Simulation summary

crystal, system, theory, remark, "ν_i(TS), lower bound [cm-1]"
amorphous SiO2 with 4.1 OH per nm², "reaction O-H* + SiH4 → O-SiH3* + H2 (first ligand exchange), 1.45 nm² cell", r2SCAN+rVV10, one patch of a glass that a learned potential made, 1025
H-covered Si(001)-2×1 with rebonded SB steps, "reaction Si3H8(g) + H* → SiH3* + Si2H6(g) (exchange with a surface group; the molecule's Si atom gives one of its own H atoms to the leaving group, and takes the surface's) at a surface Si atom that is rebonded to a step, 4.73 nm² cell", r2SCAN+rVV10, -, 73